| Compound | System | Method | Remark | Energy of molecular adsorption, with negative values meaning bound [eV] |
|---|---|---|---|---|
| bare amorphous HfO2 | butanethiol adsorbed, 1.19 nm² cell | r2SCAN+rVV10 | one patch of a glass that a learned potential made | -1.70 |
| clean (110) facet of W | tetrakis(dimethylamido)molybdenum adsorbed on a full inhibitor layer of acetic acid (bound by AcOH → C2H3O2* + ½ H2; 7.4 per nm²), 1.48 nm² surface unit cell | rev-vdW-DF2//r2SCAN+rVV10 | not checked against measurements | -0.47 |
| clean (111) facet of Cu | NH3 adsorbed on a full inhibitor layer of acetic acid (bound by AcOH → C2H3O2* + ½ H2; 6.7 per nm²), 1.48 nm² surface unit cell | RPBE//r2SCAN+rVV10 | r2SCAN+rVV10 missed its lab check on layers' densities and losses; includes a rearrangement of the surface | 0.83 |
| amorphous SiO2 surface with an OH density of 4.1 nm⁻² | diethyl disulfide adsorbed, 1.45 nm² surface unit cell | r2SCAN+rVV10 | not checked against measurements; one patch of a glass that a learned potential made; the slab has a lower form | -1.04 |
| clean (0001) facet of Ru | tetrakis(tert-butoxo)hafnium adsorbed on a full inhibitor layer of butylphosphonic acid (bound by BuPO3H2 → PC4H10O3* + ½ H2; 5.7 per nm²), less one molecule per cell,, 1.57 nm² surface unit cell | rev-vdW-DF2//r2SCAN+rVV10 | not checked against measurements; the reference layer relaxed to a lower form | -0.76 |
| amorphous Al2O3 with 7.2 OH per nm² | Mo(CO)6 adsorbed on a full inhibitor layer of ethanol (bound by EtOH + OH* → C2H5O* + H2O; 5.4 per nm²), 1.11 nm² cell | r2SCAN+rVV10 | not checked against measurements; one patch of a glass that a learned potential made; the slab has a lower form | -0.59 |
| amorphous Si3N4 with 4.3 × 10¹⁴ F/cm² and 4.3 × 10¹⁴ NH/cm² | tricarbonyl(trimethylenemethane)ruthenium adsorbed, 1.16 nm² surface unit cell | HSE06-D3(BJ)//r2SCAN+rVV10 | not checked against measurements; one patch of a glass that a learned potential made; the slab has a lower form | -0.77 |
| bare TiN(100) | RuO4 adsorbed on a full inhibitor layer of thiophene (bound by thiophene → C4H3S* + ½ H2; 3.9 per nm²), less one molecule per cell,, 1.78 nm² cell | rev-vdW-DF2//r2SCAN+rVV10 | not checked against measurements; its electronic state is in doubt | -3.99 |